G0W0@ωB97X-D3(BJ)//ωB97X-D3(BJ) run on gaseous MnS, name: manganese monosulfide (remark: not checked against measurements) finished: binding energy of occupied level 7 (counted from the highest, with levels of like energy grouped) = 18.9 eV, binding energy of occupied level 8 (counted from the highest, with levels of like energy grouped) = 19.0 eV